Simulation summary

Task: estimate the PBEsol result for Nb5Mo4Cu in P4/mmm.
Answer: elastic constant C33 339.8 GPa, elastic constant C44 65.75 GPa, ν_VRH 0.338, polycrystalline P-wave velocity 5.858 km s⁻¹, transverse acoustic velocity v_T in polycrystalline form 2.899 km s⁻¹ and Debye temperature from elastic wave velocities 384.6 K

Q: What does PBEsol give for NbPdSi in P-62m?
A: The elastic constant C33 is 293.4 GPa, the elastic constant C44 is 129.7 GPa, the ν_VRH is 0.290, the polycrystalline P-wave velocity is 6.433 km s⁻¹, the transverse acoustic velocity v_T in polycrystalline form is 3.501 km s⁻¹ and the Debye temperature from elastic wave velocities is 472.8 K.